Simulation summary

1. Ba<sub>2</sub>PdO<sub>3</sub> in No. 71: DFT-LDA computed energy band gap 0.00 eV